First-principles data

| compound | space group | system | method | remark | result |
|---|---|---|---|---|---|
| rhombohedral Sb₄SeS₂ | R3̄m, rhombohedral | - | r2SCAN+rVV10 | - | density ρ 5.525 g/cm3; mean distance to the closest neighbouring atom 2.786 Å; lattice parameter a 4.059 Å; unit-cell parameter c 39.82 Å; mean distance between the Sb site and its first-shell neighbors 2.846 Å |
| tetragonal Mg₃BN₃ | P4/mmm, tetragonal | (100) biaxial strain, ε = +1.5% | DFT-LDA | - | strain energy per atom 4.625 meV/atom; ⟨σ∥⟩ (tension positive) 4.790 GPa |
| D019 WCo₃ | - | - | AM05 | doubtful: it includes the strain energy of another functional's geometry | heat of formation -0.1 eV/atom |
| cubic calcium iridium oxide (Ca₃IrO₆) | Fm3̄m, cubic | - | MACE-MPA-0 (machine-learned potential) | - | volume 14 Å^3/atom |